DFT results

With r²SCAN, we obtain for a (010)-oriented surface of NaBi$_{3}$O$_{4}$Br$_{2}$ [Cmcm, No. 63] an IP of 6.7 eV.

With r²SCAN, we obtain for a (101)-oriented surface of Pb$_{3}$SiO$_{5}$ [P2$_{1}$, No. 4] an IP of 5.3 eV.

Calculations on a (001)-oriented surface of Hg$_{5}$TeSe$_{4}$ [I$\bar{4}$m2, No. 119] with r²SCAN yield an IP of 5.3 eV.

With r²SCAN, we obtain for a (112)-oriented surface of BaSr$_{2}$PbF$_{8}$ [I4/mmm, No. 139] an IP of 6.8 eV.

With r²SCAN, we obtain for a (10$\bar{1}$4)-oriented surface of CaGe(BO$_{3}$)$_{2}$ [R$\bar{3}$, No. 148] an IP of 6.9 eV.

Calculations on a (11$\bar{2}$)-oriented surface of HfTeO$_{5}$ [C2/c, No. 15] with r2SCAN+rVV10 yield an IP of 7.2 eV.

Calculations on a (20$\bar{1}$)-oriented surface of In$_{4}$TiO$_{8}$ [C2/m, No. 12] with r²SCAN yield an IP of 7.5 eV.

Calculations on a (001)-oriented surface of La$_{4}$Al$_{6}$O$_{15}$ [C2/c, No. 15] with r²SCAN yield an IP of 7.6 eV.

Calculations on the (10-2) surface of Na2Zn2S3 [P21/c] with r2SCAN+rVV10 yield an IP of 4.9 eV.

Calculations on the (10-11) surface of CaMg2As2 [P-3m1] with r2SCAN+rVV10 yield an IP of 4.0 eV.

Calculations on the (001) surface of Rb2AgNbSe4 [Fddd] with r2SCAN+rVV10 yield an IP of 4.8 eV.

Calculations on the (100) surface of Pb2CdTeO6 [C2/c] with r2SCAN+rVV10 yield an IP of 5.6 eV.

With r²SCAN, we obtain for a (121)-oriented surface of orthorhombic-I zirconium dioxide [Pbca, No. 61] an IP of 7.0 eV.

Calculations on a (001)-oriented surface of BaCaGaF$_{7}$ [P2/c, No. 13] with r²SCAN yield an IP of 7.8 eV.

With r²SCAN, we obtain for a (211)-oriented surface of CaCu$_{2}$O$_{4}$ [I4$_{1}$/a, No. 88] an IP of 5.6 eV.

With r2SCAN+rVV10, we obtain for a (11$\bar{2}$0)-oriented surface of Cs$_{4}$CaI$_{6}$ [R$\bar{3}$c, No. 167] an IP of 5.5 eV.

With r²SCAN, we obtain for a (110)-oriented surface of TlSe-type thallium indium diselenide an IP of 4.8 eV.

Calculations on a (010)-oriented surface of Ba$_{2}$YInTe$_{5}$ [Cmc2$_{1}$, No. 36] with r2SCAN+rVV10 yield an IP of 5.1 eV.

Calculations on a (102)-oriented surface of CuZn$_{2}$InSe$_{4}$ [I$\bar{4}$2m, No. 121] with r2SCAN+rVV10 yield an IP of 5.3 eV.

Calculations on a (112)-oriented surface of Ga$_{2}$SiTe [P$\bar{4}$m2, No. 115] with r2SCAN+rVV10 yield an IP of 5.1 eV.

With r²SCAN, we obtain for a (001)-oriented surface of CaLu$_{2}$O$_{4}$ [Pnma, No. 62] an IP of 5.6 eV.

Calculations on the (110) surface of NiSiO3 [C2/c] with r2SCAN+U yield an IP of 7.3 eV.

With r2SCAN+rVV10, we obtain for a (001)-oriented surface of Ba$_{3}$AlSb$_{3}$ [Cmce, No. 64] an IP of 3.3 eV.

With r²SCAN, we obtain for a (101)-oriented surface of Ti$_{3}$GeO$_{8}$ [C222, No. 21] an IP of 7.4 eV.

Calculations on the (100) surface of Bi(TeO3)I [P21/c] with r2SCAN+D4 yield an IP of 6.5 eV.

Calculations on a (130)-oriented surface of Sr$_{2}$CdAs$_{2}$ [Cmc2$_{1}$, No. 36] with r2SCAN+rVV10 yield an IP of 3.5 eV.

With r²SCAN, we obtain for a (102)-oriented surface of SrMgO$_{2}$ [Pnma, No. 62] an IP of 3.6 eV.

With r2SCAN+rVV10, we obtain for a (100)-oriented surface of cubic antiperovskite Ca$_{3}$BiN an IP of 2.4 eV.

Calculations on the (110) surface of Zn3P2S8 [I-4m2] with r²SCAN yield an IP of 6.1 eV.

Calculations on the (010) surface of AgMgGaTe3 [Cc] with r2SCAN+rVV10 yield an IP of 5.4 eV.

Calculations on the (10-1) surface of Na2IrO3 [C2/m] with r²SCAN yield an IP of 3.4 eV.

With r2SCAN+rVV10, we obtain for a (001)-oriented surface of AgAl$_{3}$As$_{2}$Te$_{2}$ [P$\bar{4}$m2, No. 115] an IP of 4.7 eV.